First-principles data

compound  symmetry  system  theory  result
cubic carbon (C)  Fd-3m  complex formed by a substitutional sulfur impurity and a substitutional sulfur impurity, charge +1, spin 1/2, about C2h symmetry, nucleus: C with 3 C at 1.51 to 1.55 Å and 1 S at 1.73 Å, 1.73 Å from the atom with the most spin, mean of 4 alike  DD-PBE0 on HSE06 geometries  A_iso(¹³C) 104 MHz; dipolar ¹³C hyperfine coupling constant T (A∥ = a_iso + 2T) 9.66 MHz; Voronoi spin population of the atom 0.089 electrons
4H-silicon carbide  P63mc  rhenium substitutional on silicon, 4H polytype, charge +2, spin 1/2, on the quasi-cubic site of Si, about C1 symmetry, nucleus: C with 3 Si at 1.92 to 1.94 Å and 1 Re at 1.94 Å, 1.94 Å from the atom with the most spin  HSE06  A_iso(¹³C) -14.0 MHz; dipolar ¹³C hyperfine coupling constant T (A∥ = a_iso + 2T) 3.70 MHz; Voronoi spin population of the atom 0.026 electrons; atomic s spin population ρ_s (PAW sphere) -0.002 electrons; l = 1 component of the spin population in the atom's PAW sphere -0.001 electrons